Calculated properties

[r²SCAN] ZrNb2Fe4Ni (R3m, #160) (remark: the magnetic order is undecided): magnetization M = 0.00 Bohr magnetons per atom
[r²SCAN] FeIn2Te4 (Pmn2_1, #31): magnetization M = 0.00 Bohr magnetons per atom
[r²SCAN] Sc2FeRh4AlB2 (P4/mmm): magnetization M = 0.23 Bohr magnetons per atom
[r²SCANh] Ge2ReO6 (P-31m, #162): magnetization M = 0.00 Bohr magnetons per atom
[r²SCAN] Sr3Ni8B8 (C2/m, #12): magnetization M = 0.00 Bohr magnetons per atom
[r²SCAN] Sr3NiPt5 (Imma, #74): magnetization M = 0.00 Bohr magnetons per atom
[r²SCAN+U] Y3NiO6 (P2_1/c, #14) (remark: the magnetic order is undecided): magnetization M = 0.10 Bohr magnetons per atom
[r²SCAN] Y5N4 (C2/c, #15): magnetization M = 0.00 Bohr magnetons per atom
[r²SCAN] NiGe4 (P-1, #2): magnetization M = 0.00 Bohr magnetons per atom
[r²SCAN] ZnNbN (Pmm2, #25): magnetization M = 0.00 Bohr magnetons per atom
[r²SCAN] Zr3S (Cm, #8): magnetization M = 0.00 Bohr magnetons per atom
[r²SCAN] LaAg5In2 (C2/m, #12): magnetization M = 0.00 Bohr magnetons per atom